DFT results

Formula & Symmetry & Method & Result & measured \\
\hline
Al$_{2}$Li$_{2}$Rh$_{2}$SiZn & P-4m2 & r2SCAN & density 5.83 g/cm³; energy above competing phases 120 meV/atom; cohesive energy 4.04 eV/atom; states at Fermi level 0.33 per eV per atom & - \\
H$_{9}$N$_{5}$O$_{17}$ & P1 & r2SCAN+rVV10 & density 1.85 g/cm³; energy above competing phases 22 meV/atom; cohesive energy 3.62 eV/atom & - \\
AlCr$_{4}$NiTe$_{8}$ & F-43m & r2SCAN & density 6.05 g/cm³; energy above competing phases 40 meV/atom; cohesive energy 3.30 eV/atom; states at Fermi level 0.50 per eV per atom & - \\
In$_{2}$Sn$_{4}$Te & P-3m1 & r2SCAN & density 5.53 g/cm³; energy above competing phases 63 meV/atom; cohesive energy 2.95 eV/atom; states at Fermi level 0.30 per eV per atom & - \\
CuS$_{8}$V$_{4}$ & F-43m & r2SCAN & density 3.84 g/cm³; energy above competing phases 6 meV/atom; cohesive energy 4.58 eV/atom; states at Fermi level 0.67 per eV per atom & - \\
In2Se3 & Cm & r2SCAN+rVV10 & density 5.65 g/cm³; energy above competing phases 29 meV/atom; cohesive energy 3.32 eV/atom & In2Se3 (phase not stated): density = 5.7 g/cm³, cohesive energy = 3.05 eV per atom (heats of formation) \\
KGaSe2 & C2/c & r2SCAN+rVV10 & density 3.96 g/cm³; energy above competing phases -95 meV/atom; cohesive energy 3.47 eV/atom & - \\
BiInO$_{6}$Te & P312 & r2SCAN & density 7.31 g/cm³; energy above competing phases 29 meV/atom; cohesive energy 4.06 eV/atom & - \\